Calculated properties

Calculations on Ni₄Pd₄Cu (I4mm, no. 107) with r2SCAN+DMFT at 600 K with a fixed double counting yield a magnetic ions' share of the states at the poorer edge of the gap by DMFT, taken as 0 if there is no gap or a wide band sets it of 0.00 %. Calculations on CaHg₂As₂ (P-3m1, no. 164) with r²SCAN yield a shear modulus of 20 GPa and a Young's modulus of 53 GPa.